Q: What does r2SCAN + spin-orbit coupling give for Ba₄PbO₅ (barium lead oxide) (I4)?
A: The valence spin splitting is 0.00 meV, the conduction spin splitting is 0.00 meV and the conduction spin splitting coefficient α is 0.10 eV Å.

Task: estimate the r2SCAN result for Mn₃FeGe₂ (manganese iron germanide) (Ibam).
Answer: mean Bader basin volume (Mn) 12.4 Å³, mean Bader basin volume (Fe) 12.3 Å³ and mean Bader basin volume (Ge) 19.0 Å³